First-principles data

Q: What does LDA give for palladium(II) selenide (P4$_{2}$/mmc)?
A: The DOS within ~0.2 eV of E$_{F}$ is 0.315 states/eV per atom and the mean Fermi velocity ⟨v$_{F}$⟩ is 2.622 10⁵ m/s.

Task: estimate the LDA result for BaCaAuAg (F-43m).
Answer: DOS within ~0.2 eV of E$_{F}$ 0.631 states/eV per atom and mean Fermi velocity ⟨v$_{F}$⟩ 5.274 10⁵ m/s

Task: estimate the r2SCAN+SOC result for orthorhombic CsZn2 (Imma, No. 74).
Answer: DOS within ~0.2 eV of E$_{F}$ 0.485 states/eV per atom

Q: What does OFR2 give for LaNi2B2 (C2/c)?
A: The DOS within ~0.2 eV of E$_{F}$ is 0.500 states/eV per atom.